DFT results

At the r²SCAN level, Ca-doped wurtzite GaN with 6.25% cation substitution and compensating N vacancies on 2.08% of N sites (no applied stress, one SQS realization with cell contents Ga<sub>45</sub>Ca<sub>3</sub>N<sub>47</sub>) (remark: not checked against measurements) shows an a-axis lattice parameter of 3.223 Å and a unit-cell dimension along the c axis of 5.220 Å.